Calculated properties

According to ωB97M-V//r²SCAN+rVV10 with a CCSD(T) cluster correction, the reaction SiCl2(g) + Cl* → SiCl3* (insertion in a surface bond) at a surface Ge atom on Cl-covered Ge(110) (periodic surface cell, 1.36 nm²) (remark: not checked against measurements; includes the strain of a crowded layer) has an Ea (relative to the adsorbed state) of 0.73 eV, a ΔE‡ measured from the infinitely separated reactants of 0.34 eV, a reverse barrier height Eb,rev of 2.01 eV and a max(Ej − Ei) over all states i and later states j of the reaction path of 0.73 eV.
According to one-shot HSE06 on r²SCAN+rVV10 orbitals and geometries, a free-standing (100) film of 16 cation layers cut from tetragonal (P42/nmc) ZrO2 (indexed on a 3.6 × 3.6 × 5.2 Å cell, bare) (remark: this method missed its lab check; the k-mesh can miss a band edge) has an IP (bulk VBM, average of both sides) of 6.89 eV.
According to transition-state theory on r²SCAN+rVV10, the reaction [C2H3O2]* + HfCpCl3 → Cl* + [C2H3O2]Hf(C5H5)Cl2* (HfCpCl3 = trichloro(cyclopentadienyl)hafnium) at a full inhibitor layer of acetic acid (bound by AcOH → C2H3O2* + ½ H2; 7.6 per nm²) on clean (0001) facet of Ru (10 Pa gas pressure, 1.57 nm² cell) (remark: not checked against measurements; a higher saddle may lie on the way; with estimated vibrations) has an Arrhenius activation energy at 250 °C, relative to the adsorbed state of 2.35 eV, a log10 of the prefactor of the reaction from the adsorbed state in s⁻¹ at 250 °C of 11.8, a log10 of the forward rate constant from the adsorbed state (s⁻¹) at 250 °C of -10.9 and a base-10 logarithm of the reactive sticking coefficient, 250 °C of -25.3.
At the detailed balance with unit sticking on RPBE//rev-vdW-DF2 level, SiClI3 adsorbed on the Si-terminated (112) surface of tetragonal MoSi2 (remark: the same calculation in rev-vdW-DF2 missed its lab check on binding energies; an adsorbate has partly split) shows a desorption rate constant at 200 °C, log10(k/s⁻¹) of 9.7, a desorption rate constant at 300 °C, log10(k/s⁻¹) of 10.8 and a desorption rate constant at 400 °C, log10(k/s⁻¹) of 11.6.
According to rev-vdW-DF2, the elementary step CH3F* + * → CH3* + F* on W(110) (remark: not checked against measurements) has a ΔE_rxn (species adsorbed separately) of -2.22 eV.
According to r²SCAN+rVV10 with HSE06 band edges, substitutional Pb on the W site (Pb_W) in 2H-WSe2 has a 0–0 transition energy for electron capture starting from charge state 0 of 0.90 eV, a lattice relaxation energy for electron capture by the 0 charge state of 0.06 eV and an emission linewidth at 300 K for electron capture by the 0 charge state of 0.13 eV.
According to r²SCAN+rVV10 on rescaled rev-vdW-DF2 geometries, Ni-terminated δ-Ni2Si(100) with O substituted for one Si atom 0.6 Å below the surface (indexed with b < a < c) (remark: the same calculation in rev-vdW-DF2 missed its lab check on pure metals; the clean slab may be magnetic) has a reaction energy for substituting O for Si, consuming H2O(g) and releasing H2(g) and Si(s) of 2.07 eV.
At the B3LYP-D4/C-PCM level, the first intermediate in Si–Ge bond rupture by aqueous OH⁻ attack on a SiH(GeH3)(OH)–GeH3 cluster representing SiGe (3 further explicit waters, etchant at 1 mol/L, associative path; at this point: adduct) shows a Si–Ge_LG distance (LG: leaving group) of 2.579 Å.
At the HSE06 on r²SCAN+rVV10 geometries level, the antipolar Pbca phase of HfO2 with Sc substituted on 12.5% of the cation sites and 3.12% of the O sites vacant for charge compensation (stress-free, Hf28Sc4O62 SQS supercell, one configuration) (remark: not checked against measurements) shows a highest occupied level relative to that of the polar Pca2_1 phase, aligned at the anions of -0.10 eV and a CBO with respect to the polar Pca21 phase, aligned at the anions of -0.14 eV.
According to LAK on r²SCAN geometries, a Zn atom (bonded to 5 O; 3.22 Å from the defect) at interstitial H (charge -1; as H on metal; nearest metals In at 1.9 Å, In at 1.9 Å, Ga at 2.8 Å, Ga at 2.9 Å and In at 3.2 Å) in amorphous In-Ga-Zn-O (In:Ga:Zn = 4:2:3) (remark: such values missed their lab check; a learned potential made the glass; usually not the lowest form at this charge) has a ⁶⁷Zn quadrupole coupling constant (C_Q) of 14.7 MHz.
According to PBE0-D3(BJ)//ωB97X-D3(BJ), gaseous BBr2I (name: dibromoiodoborane) has an IE_v of 9.58 eV and an adiabatic ionization potential of 9.52 eV.
At the rev-vdW-DF2 level, a single I dopant replacing a host atom 2.1 Å under the Cu(111) surface (remark: metastable, as a structure with a displaced host atom lies over 1 eV lower) shows a vertical offset of I above the highest atoms of the clean substrate of -1.86 Å, an I displacement from the ideal lattice site of 0.20 Å, a minimum I–Cu interatomic distance of 2.63 Å, a Bader charge of the iodine atom of -0.09 e and a maximum host-atom displacement of 0.46 Å.
At the scalar-relativistic Hartree-Fock level, an isolated pair of neutral Si and In atoms (lowest electronic state found, relative to the separate atoms) (remark: not checked against measurements) shows a pair potential V(r) at r = 0.25 Å of 7432.6 eV, a pair potential V(r) at r = 0.3 Å of 4944.9 eV, a pair potential V(r) at r = 0.35 Å of 3445.0 eV, a pair potential V(r) at r = 0.4 Å of 2426.6 eV, a pair potential V(r) at r = 0.45 Å of 1744.3 eV and a pair potential V(r) at r = 0.5 Å of 1287.0 eV.
At the DFT-r2SCAN level, a Ga atom (bonded to 4 O at 1.81 to 1.91 Å) in amorphous In-Ga-Zn-O (In:Ga:Zn = 1:3:6) (non-defective cell, melt-quench realization 4) (remark: such values missed their lab check; a learned potential made the glass) shows a ⁷¹Ga quadrupolar coupling constant C_Q of 19.6 MHz and an asymmetry parameter of the nuclear quadrupole interaction of 0.86.
At the LAK on r²SCAN geometries level, an O atom (bonded to 1 In, 1 Ga and 1 Zn; 3.16 Å from the defect) at an O vacancy holding two H (charge 0; as two H on metals; the missing O was bonded to 2 In and 2 Zn; nearest metals In at 1.9 Å, In at 2.2 Å, Zn at 2.3 Å, Zn at 2.3 Å and Ga at 3.4 Å) in low-density non-crystalline InGaZnO4 (mass density 5.24 g/cm³) (remark: such values missed their lab check; a learned potential made the glass) shows a ¹⁷O C_Q of 4.35 MHz.
According to DFT-HSE06, V_O with added S near the a-Al2O3/a-InGaZnO4 interface (depth in a-InGaZnO4 = 6.4 Å, relative to interface 1) (remark: one site in one model; its depth differs with its charge) has a total spin magnetization in charge state +1 of 1 μ_B, a shortest bond length of the S atom, to O, charge state +1 of 2.086 Å, a partial charge of the sulfur atom from intrinsic atomic orbitals, charge state +1 of -0.45 e and a highest Hirshfeld atomic spin density, on O, q = +1 of 0.36 μ_B.
At the binary-encounter-Bethe (BEB) theory on Hartree-Fock orbitals with an ωB97M-V threshold level, gaseous IrOF (name: fluorooxoiridium) (remark: not checked against measurements; Hartree-Fock's electronic state may differ from DFT's) shows an electron collisional ionisation rate coefficient in a Maxwellian plasma with kT_e = 2 eV of 8.7e-17 m³/s, an electron collisional ionisation rate coefficient in a Maxwellian plasma with kT_e = 3 eV of 8.2e-16 m³/s, an electron collisional ionisation rate coefficient in a Maxwellian plasma with kT_e = 5 eV of 6.2e-15 m³/s and an electron collisional ionisation rate coefficient in a Maxwellian plasma with kT_e = 10 eV of 3.7e-14 m³/s.
According to r²SCAN + spin-orbit coupling, L21 Ni2ZrAl (remark: not checked against measurements; the lattice has imaginary phonons at 295 K in one or more functionals) has a spin-summed Fermi surface area of 31.6 Å⁻², a Fermi velocity averaged over the Fermi surface of 3.96 ×10⁵ m/s and a N(EF) of 0.767 states/(eV atom).
According to transition-state theory on rev-vdW-DF2//r²SCAN+rVV10, the reaction SiH2Cl2(g) → SiH2Cl* + Cl* (dissociative adsorption) at the two atoms of one dimer (bare Si and bare Si) on hydrogen-covered Si(001)-(2×1) surface, apart from the reaction site, with one germanium atom directly underneath that site (periodic surface cell, 2.36 nm²) (remark: r2SCAN+rVV10 missed its lab check on barriers) has a base-10 logarithm of the rate constant (s⁻¹) at 800 °C, with the adsorbed state as the initial state of 11.4 and a base-10 logarithm of the rate constant (s⁻¹) at 1000 °C, with the adsorbed state as the initial state of 11.5.
At the scalar-relativistic ωB97M-V level, the Al + Pb system (two neutral atoms in free space) (lowest-lying state found, measured from the free-atom dissociation limit) (remark: not checked against measurements) shows a pair potential V(r) at r = 0.25 Å of 9995.3 eV, a pair potential V(r) at r = 0.3 Å of 6427.6 eV, a pair potential V(r) at r = 0.35 Å of 4345.3 eV, a pair potential V(r) at r = 0.4 Å of 3041.5 eV, a pair potential V(r) at r = 0.45 Å of 2174.7 eV and a pair potential V(r) at r = 0.5 Å of 1584.2 eV.
According to r²SCAN on HSE06 geometries, the Ge-vacancy pair (Ge_Al–V_O) in alpha-Al2O3 (R-3c, no. 167) (charge 0, spin 1/2, about C1 symmetry, nucleus: Al with 5 O at 1.82 to 1.98 Å, 3.18 Å from the atom with the most spin) has a ²⁷Al nuclear quadrupole coupling constant (NQCC) of 3.62 MHz and a net spin within the atom's Voronoi cell of 0.111 electrons.
At the r²SCAN+rVV10 level, the reaction O(surface) + 2 HBr(g) → 2 Br(surface) + H2O(g) on initially bare anatase TiO2(101), after replacing 5.2 O per nm² by 2 Br each (1.16 nm² cell) (remark: not checked against measurements; a rebuilt layer, which a real surface needn't reach) shows a mean energy of reaction for building up this coverage from zero of -0.53 eV and a ΔEr averaged over the coverage interval starting at 3.4 nm⁻² and ending at this coverage of 0.28 eV.
At the DFT-PBEsol level, Pd vacancy in PdSi (Pnma) (remark: the same calculation in r2SCAN missed its lab check on diffusion in compounds) shows a migration barrier along b of 1.58 eV and a Qb (formation plus migration), stoichiometric composition at 300 °C of 2.53 eV.
At the optB88-vdW//rev-vdW-DF2 level, adsorbed AlCl on Rh(111) (remark: the same calculation in rev-vdW-DF2 missed its lab check) shows an adsorption energy (negative values indicate binding) of -3.29 eV and a formation energy E_f with respect to solid aluminum and gaseous HCl and H2 of -3.09 eV.
According to rev-vdW-DF2//r²SCAN+rVV10, HBr on the bare (10-10) surface of wurtzite ZnO (coverage 0.75 per nm², reacted: split into Br (on Zn) and H (on O), 1 Br-H bond opened) (remark: not checked against measurements; other products may be lower) has a reactive adsorption energy relative to the gas-phase molecule (negative = exothermic) of -2.20 eV.
At the r²SCAN+rVV10 level, perovskite SrTiO3 with 2 Na for Sr and 1 O vacancy in 4 formula units (lowest arrangement found, stress-free, space group Cm) (remark: not checked against measurements) shows a ⟨Na–X⟩ bond length of 2.492 Å, a d_min of Na bonds of 2.331 Å, an effective CN of Na atoms of 6.3, a greatest distance of any Na atom from its ideal site of 0.16 Å, a ⟨Sr–X⟩ bond length of 2.600 Å and a d_min of Sr bonds of 2.504 Å.
According to harmonic transition-state theory on optB88-vdW//rev-vdW-DF2, the reaction Si2H6* → 2 SiH3* on Si-terminated C54-TiSi2(111) precovered with 3.7 N(CH3)2 per nm² (cell cross-section 1.36 nm^2) (remark: the same calculation in rev-vdW-DF2 missed its lab check on clean surfaces' barriers; an adsorbed state may be short-lived; it may split as it lands; the layer rearranges into a higher form than its reference, and a lower one may exist) has a log10 kf(200 °C) in s⁻¹ of 1.5, a log10 kf(300 °C) in s⁻¹ of 3.1 and a log10 kf(400 °C) in s⁻¹ of 4.2.
According to ωB97M-V//ωB97X-D3(BJ), the gas-phase electron–GeH(NH2) collision process yielding the Ge(NH2)⁺ fragment ion, a neutral H atom and 2 free electrons (remark: not checked against measurements) has a thermochemical onset at 0 K of 9.68 eV.
At the rev-vdW-DF2 level, the elementary step *SiF2 → *SiF + *F on the Ni/Si-terminated (010) facet of NiSi in the cell setting with b < a < c (remark: this method missed its lab check) shows an ETS − EIS, with the adsorbed reactant as initial state of 0.19 eV and an ETS relative to the gas-phase reactant of -1.98 eV.
At the DFT-r2SCAN level, intermetallic OsAl (Pm-3m, no. 221) shows a mean Bader charge on osmium of -2.20 e and a mean Bader charge on aluminum of 2.20 e.
At the PBE0-D3(BJ)//ωB97X-D3(BJ) level, gaseous Os(OH)4⁻ (quartet, anion of: tetrahydroxoosmium) (remark: the doublet is spin-contaminated, so the true gap may differ much) shows an electronic energy of the S = 1/2 state relative to the S = 3/2 state of 0.53 eV.
At the DFT-HSE06 level, an adatom of Cl on free-standing monolayer SnS (puckered) (remark: such sites, shapes and spins missed their lab check) shows a total spin magnetization for charge state +1 of 0.0 μ_B, a shortest Cl–Sn interatomic distance at charge +1 of 2.32 Å, a vertical distance of Cl above the outermost atomic plane, charge +1 of 1.82 Å, a Cl Bader charge, charge state +1 of -0.55 e, a total spin magnetization for charge state 0 of 1 μ_B and a shortest Cl–Sn interatomic distance at charge 0 of 2.45 Å.